First-principles data

tetragonal Y$_2$Sc$_4$Sn$_3$O$_2$ [I4/mmm, tetragonal]
functional: r²SCAN
DOS near E$_F$ (about ±0.4 eV): 0.512 states/eV per atom

CsCl-type PdAl
functional: sX-LDA
DOS near E$_F$ (about ±0.4 eV): 0.248 states/eV per atom

hexagonal Ta$_4$Co$_3$ [P6/mmm, hexagonal], neutral B interstitial (B$_{\mathrm{i}}$), 28 atoms/cell
functional: r²SCAN
DOS near E$_F$ (about ±0.4 eV): 0.840 states/eV per atom

YRh6Si4 [P-6m2], Pt substituting for Rh (4-fold site), 1 in 18
functional: GGA-PBEsol
DOS near E$_F$ (about ±0.4 eV): 0.367 states/eV per atom